Calculated properties

| compound | space group | system | functional | remark | result |
|---|---|---|---|---|---|
| Ga$_2$O$_3$ in the amorphous phase | - | O atom (bonded to 3 Ga at 1.85 to 1.89 Å) (the lower in coupling of 2 such), sample 8, generated by quenching, no defect introduced | r2SCAN with semicore states | such values missed their lab check; a learned potential made the glass | ¹⁷O NMR quadrupolar coupling parameter C_Q 6.28 MHz |
| zincblende gallium phosphide | - | N-O pair (N$_{P}$–O$_{P}$), charge +1, atom: O with 3 Ga at 2.01 Å, part of the defect | r2SCAN ΔSCF | such values missed their lab check; one k-point can split like atoms by about 0.3 eV | ΔE$_B$(O 1s) relative to O_P (q = +1) -0.04 eV; initial-state component of the O 1s XPS chemical shift, referenced to oxygen substituting for phosphorus in the +1 charge state -0.10 eV; O 1s XPS shift due to final-state effects (referenced to oxygen substituting for phosphorus in the +1 charge state) 0.06 eV |
| tetragonal hafnium silicate | I4$_1$/amd | La-Ti pair (La$_{Hf}$–Ti$_{Hf}$), lowest-energy structure taken separately for each charge | HSEsol | not checked against measurements | Ω$_{rel}$ at q = 0 10.8 Å3 |
| gaseous HONO | - | name: nitrous acid | binary-encounter-Bethe (BEB) theory on G0W0 levels//ωB97X-D3(BJ) | not checked against measurements | electron energy at the peak of the ionisation cross section 100 eV |
| BBr(OH)$_2$···H$_2$O precursor complex on the gas-phase protolysis pathway to B(OH)$_3$ + HBr | - | singlet state | r2SCAN-D4//ωB97X-D3(BJ) | not checked against measurements | ΔH(298 K) relative to separated reactants -31.5 kJ mol⁻¹ |
| amorphous In-Ga-Zn-O (In:Ga:Zn = 3:1:2) | - | O atom (of those within 4 Å) whose 1s level changes most at interstitial H (charge -1) | r2SCAN | such values missed their lab check; a learned potential made the glass; some sites aren't minima in HSE06; some sites include a lasting rearrangement of the glass; most sites probably have a lower form | ¹⁷O C_Q magnitude (mean of 28 sites) 3.86 MHz; 28-site minimum of the magnitude of C_Q = eQV_zz/h for O-17 1.50 MHz; ¹⁷O C_Q magnitude (max of 28 sites) 6.33 MHz; 1σ dispersion in the magnitude of C_Q (e²qQ/h) for ¹⁷O over 28 sites 1.16 MHz |
| a 3-atom Mn cluster on TiN(111), with a full layer of F in the places of the next N | - | unreacted with the surface | PBEsol | the same calculation in r2SCAN+rVV10 missed its lab check; rests on an intact structure that is metastable against reacting with the surface; its magnetic state differs between methods; an idealized termination | total energy difference, heaped or upright configuration minus flat-lying configuration -0.36 eV |
| CH$_3$CH(CH$_3$)OH* dissociation to CH$_3$CH(CH$_2$)OH* + H* on Br/Mo(110) with 5.3 Br atoms/nm² | - | in-plane cell area 1.12 nm² | harmonic transition-state theory on r2SCAN+rVV10//rev-vdW-DF2 | the same calculation in rev-vdW-DF2 missed its lab check on clean surfaces' barriers; the layer rearranges into a higher form than its reference, and a lower one may exist; may be too fast, as any rise to the separated fragments isn't counted | log10 k$_{fwd}$ (s⁻¹) at 200 °C 4.3; log10 k$_{fwd}$ (s⁻¹) at 300 °C 5.8; log10 k$_{fwd}$ (s⁻¹) at 400 °C 6.8 |